Simulation summary

r²SCAN+rVV10 predicts that monoclinic Bi3InSn2Se8 [No. 12] has a me* of 0.18 m0.